compound  space group  functional  static index of refraction (electronic only)  high-frequency relative permittivity  RI at 589 nm  birefringence Δn at long wavelengths  Δn(589 nm)  threshold energy for direct absorption of 1 per micrometer [eV]
AgCl₆LiMn  P3̄1c  r2SCAN+U shifted to the HSE06 gap  3.01  9.07  1.39  0.138  0.455  1.01